DFT results

Formula	Space group	System	Method	Remark	d_min(F–Zr), q = +3 [angstrom]
ordered Hf0.5Zr0.5O2	P2_1	F_i, an ordered alloy	DD-RSH-CAM	the guest may have taken a host atom's site; this charge state isn't settled	2.20